Simulation summary

formula	symmetry	method	calculated Eg [eV]
Ag7CdMnIn7Te12Se4	P1	r²SCAN+rVV10	0.49
RaNiC2	P4_122	DFT-HSE06	0.60
BaPdO3	P6_3/mmc	an optimally tuned hybrid with spin-orbit coupling	1.53
LiYGeS3	P2_1/m	r²SCAN+rVV10	1.35
Al6AsP5	P31m	DD-r²SCANH with spin-orbit coupling	2.86
Fe2SiO4 spinel	-	r²SCAN+U	2.61
Ni3Te	P6_3/mmc	r²SCAN+rVV10	0.00
Ta7AlC8	Fm-3m	DFT-r2SCAN	0.00